Sc3P2S [Immm] by DFT (r2SCAN) => interband part of Im ε(ω) at a photon energy of 0.5 eV 3.6, interband part of Im ε(ω) at a photon energy of 0.75 eV 1.2, interband part of Im ε(ω) at a photon energy of 1 eV 0.60, interband part of Im ε(ω) at a photon energy of 1.25 eV 1.1, interband part of Im ε(ω) at a photon energy of 1.5 eV 3.6, interband part of Im ε(ω) at a photon energy of 2 eV 6.7
Pd2TaAl [P4/mmm] by DFT (r2SCAN) => enthalpy of formation -0.59 eV/atom
Na3Au(S2O3)2·2H2O [P21/c, monoclinic] by hybrid DFT (HSE06) => calculated band-gap energy 4.58 eV
TlAm2Cl6 [P-31m] by r²SCAN+rVV10 => calculated SOC-corrected band gap 0.00 eV
Ti2FeNi [Fm-3m] by DFT (r2SCAN) => electron occupation of the 3d subshell per titanium atom 2.9, Ti 3d-band center vs. EF (occupied states) -2.33 eV, electron occupation of the 3d subshell per iron atom 6.9, Fe 3d-band center vs. EF (occupied states) -2.09 eV, electron occupation of the 3d subshell per nickel atom 8.7, Ni 3d-band center vs. EF (occupied states) -2.92 eV
CsIn2PuBr6 [P1, triclinic] by r²SCAN+rVV10 => convex hull distance ΔE_hull 64 meV atom⁻¹, E_coh 3.31 eV/atom, ρ_calc 4.88 g/cc, ΔEf with SOC -1.425 eV/atom
TiTaMnRh [P4mm, tetragonal] by DFT (r2SCAN) => calculated SOC-corrected band gap 0.00 eV
Zr4TaFe5 [P4/mmm] by DFT (r2SCAN) => enthalpy of formation -0.03 eV/atom
La2Cu15Zn2 [R-3m] by DFT (r2SCAN) => Fermi-level DOS projected onto La 5d orbitals (per eV per La atom) 1.48, Fermi-level DOS projected onto La 4f orbitals (per eV per La atom) 0.085, Fermi-level DOS projected onto Cu 3d orbitals (per eV per Cu atom) 0.13, Fermi-level DOS projected onto Zn 3d orbitals (per eV per Zn atom) 0.009
MgIrP [P-62m, hexagonal] by DFT (r2SCAN) => calculated band-gap energy 0.00 eV
Tl(NH3)2Cl [C2/c] by hybrid DFT (HSE06) => calculated band-gap energy 4.38 eV
MoCrIr2 [P4/mmm, tetragonal], Mössbauer signal from 193Ir nuclei by DFT (r2SCAN) => Ir Mössbauer isomer shift with respect to iridium metal 1.06 mm/s